Calculated properties

α-quartz SiO<sub>2</sub>, Ga-for-Si substitution adjacent to a N-for-O substitution, charge -1, spin 1/2, about C1 symmetry, nucleus: O with 2 Si at 1.60 to 1.62 Å, 2.68 Å from the atom with the most spin; DD-PBE0 on HSE06 geometries; ¹⁷O isotropic hyperfine coupling constant -4.05 MHz; anisotropic ¹⁷O hyperfine coupling constant b (A∥ = a + 2b) -1.20 MHz; nuclear quadrupole coupling constant of ¹⁷O -5.37 MHz; atomic spin population (Voronoi partitioning) 0.005 electrons